At the HLE16 level, the (100) ordered Ga0.6Al0.4P surface [C2] (film 17.2 angstroms in thickness) shows an electron affinity (EA) of 3.84 eV. According to vdW-DF-C09, the (10-10) Hf3Co2Au3 surface [P-62m] (film 12.0 angstroms in thickness) (remark: doubtful: it includes the strain energy of another functional's geometry) has a surface energy γ of 2.87 J m-2. At the r2SCAN+rVV10 level, Sn substituting for Ge (site 5 of 8) in Ge8S3Se4Te [Pm] (1 in 16) shows a unit-cell parameter a of 9.038 Å, a lattice parameter b of 3.794 Å, a unit cell dimension c of 11.02 Å, an average nearest-neighbor distance at the 3-coordinate dopant site of 2.644 Å and a relative change in volume per atom of 0.953 %. According to LDA+U, the (001) surface of BaCrO4 [Cmcm] (11.9 Å film) (remark: doubtful: it includes the strain energy of another functional's geometry) has a surface energy γ of 0.34 J m-2. According to DFT (r2SCAN), the (001) GdFeO3-type BiRhO3 surface (film 5.3 angstroms in thickness) has a mean NN distance of 2.025 Å, a film thickness measured between the outermost atomic centers of 4.069 Å and a minimum interatomic distance of 1.964 Å. According to DFT-PBEsol, a (110) film of Ta2NbRu2Cu (about 8 Å thick, with Ni for the outermost Ru) has a work function of 4.13 eV. At the hybrid DFT (HSE06) level, the (100) LaPtAuAl2 surface [P4/nmm] (film 8.7 angstroms in thickness) shows a work function of 3.87 eV. According to PET-MAD-S 1.6 (machine-learned potential), WRuGe2 [Fm-3m] has a VRH shear modulus G of 68.47 GPa, a modulus of elasticity (Hill average) of 184.0 GPa, an elastic constant C11 of 275.5 GPa, an elastic constant C12 of 156.1 GPa, an elastic constant C44 of 75.04 GPa and a Poisson's ratio νH in the Hill approximation of 0.344. At the hybrid DFT (HSE06) level, a neutral Nb-on-Fe antisite in NbFe2 [Fd-3m] (24-atom supercell, Fe-rich conditions) (remark: doubtful: it includes the strain energy of another functional's geometry) shows an E_f of 0.35 eV. According to r2SCAN+SOC, Be substituting for Ga (next to 3 As and 1 P) in ordered In0.25Ga0.75P0.25As0.75 [Pmm2] (1-in-12 replacement) (remark: doubtful) has a ΔE_sub of 0.78 eV. According to DFT-PBEsol, the (0001) Ni3Au2In2 surface [R-3m] (film 13.3 angstroms in thickness) has a surface energy γ of 1.30 J m-2. At the DFT (LDA) level, the (100) VMo surface [Pmmn] (film 9.2 angstroms in thickness) shows a work function of 4.48 eV.